Simulation summary

* Li4Mn3TaS8 (R-3m): DFT-r2SCAN Ta local moment 0.07 Bohr magnetons
* CaNiPdAl<sub>5</sub> (Imm2, #44): DFT-r2SCAN average Bader charge of Ca 1.40 e, average Bader charge of Ni -3.64 e, average Bader charge of Pd -3.56 e, average Bader charge of Al 1.16 e